DFT results

Compound; Symmetry; Case; Method; Remark; Result
the gas-phase silylation Ru(Me-amd)2(CO)2 + SiH2Cl2 → Ru(Me-amd)(SiHCl2)(CO)2 + HMe-amd; -; HMe-amd: N,N'-dimethylacetamidine, Me-amd: N,N'-dimethylacetamidinate; transition-state theory with Eckart tunneling on ωB97M-V//ωB97X-D3(BJ); "not checked against measurements; part of the path wasn't followed, so the barrier may be higher"; "log10 of the rate constant in cm³ molecule⁻¹ s⁻¹ (100 °C, high-pressure limit) -23.8; log10 of the rate constant in cm³ molecule⁻¹ s⁻¹ (200 °C, high-pressure limit) -22.3; log10 of the rate constant in cm³ molecule⁻¹ s⁻¹ (300 °C, high-pressure limit) -21.2; log10 of the rate constant in cm³ molecule⁻¹ s⁻¹ (400 °C, high-pressure limit) -20.4"
InAlP2 (P-4m2) with O on 3.12% of the P sites (6.8×10²⁰ cm⁻³); -; ordered alloy, periodic array of neutral dopants, at the undoped r2SCAN lattice, no spin-orbit coupling; r²SCAN; not checked against measurements; "shift of the valence band edge on doping (aligned at the host's cores) -0.054 eV; spectral weight kept by the valence band edge 91 %; share of the valence band edge on O 0.8 %; spin splitting of the valence band edge (minority minus majority) 0.011 eV; shift of the conduction band edge on doping (aligned at the host's cores) 0.077 eV; spectral weight kept by the conduction band edge 86 %"
Ru substituting for Cu at the Σ5 (310)[001] symmetric tilt grain boundary in fcc Cu; -; one Ru atom per 0.20 nm² of boundary, pulled along its normal at 0 K with the lateral lattice held, 40-site bicrystal 3.6 Å across at its narrowest with boundaries 12 Å apart, strain counted from the clean bicrystal's length, tension positive; PBEsol; -; "normal stress (at 0% strain) 1.3 GPa; normal stress (at 3% strain) 7.0 GPa; normal stress (at 6% strain) 11.6 GPa; normal stress (at 9% strain) 15.3 GPa; normal stress (at 12% strain) 18.1 GPa; normal stress (at 15% strain) 20.3 GPa"
reaction Ru(dmpd)2(g) + 7/9 O3(g) → Ru(s) + 11/6 Hdmpd(g) + 7/6 CO2(g); -; Hdmpd: 2,4-dimethyl-1,3-pentadiene, dmpd: 2,4-dimethylpentadienyl; RPBE//rev-vdW-DF2; this method missed its lab check, putting depositions too far uphill; "electronic reaction energy -7.25 eV; reaction free energy with each gas at 1 bar (200 °C) -8.49 eV; reaction free energy with each gas at 1 bar (300 °C) -8.76 eV; reaction free energy with each gas at 1 bar (400 °C) -9.02 eV"
the reaction Mo(N(CH3)2)4(NH3)* → Mo(N(CH3)2)4* + NH3* on Mo/N-terminated β-Mo2N(001); -; -; rev-vdW-DF2; "this method missed its lab check; the barrier may be far too high, as the path may not begin at the reactant's lowest pose; no saddle, as the path falls straight to the products; further bonds break past the saddle"; energy of the proposed path's top above the adsorbed reactant 0.28 eV
GaN (gallium nitride); -; hydrogen-cadmium pair (H(i)–Cd(Ga)), charge 0, atom: N with 1 H at 1.03 Å, 3 Ga at 1.99 to 2.00 Å and 1 Cd at 2.36 Å, 1.0 Å from the defect; PBEsol ΔSCF on r2SCAN geometries; such values missed their lab check; core-level N 1s binding-energy shift (relative to the perfect crystal) 0.80 eV
amorphous multicomponent oxide with In, Ga and Zn cations in a mole ratio of 2:3:1; -; "O atom (bonded to 1 In, 1 Ga and 1 Zn; 3.67 Å from the defect) at interstitial H (charge +1; as a hydroxyl; nearest metals Ga at 2.5 Å, In at 2.6 Å, In at 2.8 Å, In at 2.8 Å and In at 3.1 Å)"; HSE06 on r2SCAN geometries; "such values missed their lab check; a learned potential made the glass"; quadrupole coupling C_Q of ¹⁷O 4.09 MHz
MgZnO2(Pmc21):Cl_O 3.12%, 1.3×10²¹ cm⁻³; -; ordered alloy, periodic array of neutral dopants, site beside 2 Mg and 2 Zn, at the undoped r2SCAN lattice, site symmetry m, no spin-orbit coupling; TASK on r2SCAN geometries; "not checked against measurements; another form is close in energy, and other methods may prefer it"; "shift of the valence band edge on doping (aligned at the host's cores) -0.042 eV; spectral weight kept by the valence band edge 92 %; share of the valence band edge on Cl 0.3 %; shift of the conduction band edge on doping (aligned at the host's cores) -0.056 eV; spectral weight kept by the conduction band edge 98 %; share of the conduction band edge on Cl 1.5 %"
α-alumina; R-3c; yttrium-yttrium pair (Y(Al)–Y(Al)), charge +1, spin 1/2, about C1 symmetry, nucleus: O with 4 Al at 1.86 to 1.99 Å, 2.57 Å from the atom with the most spin; r2SCAN on HSE06 geometries; -; "quadrupole coupling eQVzz/h of ¹⁷O 1.53 MHz; net spin on the atom (in its Voronoi cell) 0.061 electrons"
N_O near the a-Al2O3/a-InGa3Zn2O8 interface; -; 1.8 Å into the amorphous Al2O3 from interface 1, at a site bonded to 2 Al + 1 Ga; HSE06; "one site in one model; this method missed its lab check; includes rebonding"; "vertical level above valence band of amorphous InGa3Zn2O8 (charge 0 to -1) 3.78 eV; relaxation energy after the vertical transition (charge 0 to -1) 1.31 eV; vertical level above valence band of amorphous InGa3Zn2O8 (charge -1 to 0) 0.58 eV; relaxation energy after the vertical transition (charge -1 to 0) 1.88 eV; mass-weighted displacement ΔQ between the charge states (0/-1) 5.2 amu^½ Å"
SiCl4 adsorbed on Si-terminated NbSi2(10-12) precovered with 5.2 I per nm²; -; 1.53 nm² cell; optB88-vdW//rev-vdW-DF2; the same calculation in rev-vdW-DF2 missed its lab check on clean surfaces; "adsorption energy (negative if bound) -0.61 eV; change in adsorption energy from the clean surface (positive if weaker) -0.09 eV"
monoclinic hafnium oxide; P21/c; zirconium-strontium pair (Zr(Hf)–Sr(Hf)), charge -2; r²SCAN; such values missed their lab check; "initial-state O 1s binding-energy shift from the perfect crystal (one atom 3.1 Å from the defect's centre, the lower in value of 2 sorts there) -0.82 eV; initial-state O 1s binding-energy shift from the perfect crystal (one atom 3.1 Å from the defect's centre, the higher in value of 2 sorts there) -0.45 eV; initial-state O 1s binding-energy shift from the perfect crystal (one atom 3.4 Å from the defect's centre) -0.85 eV; initial-state O 1s binding-energy shift from the perfect crystal (one atom 3.8 Å from the defect's centre) -0.34 eV; initial-state O 1s binding-energy shift from the perfect crystal (one atom 3.9 Å from the defect's centre) -0.78 eV; initial-state O 1s binding-energy shift from the perfect crystal (one atom 4.1 Å from the defect's centre) -0.33 eV"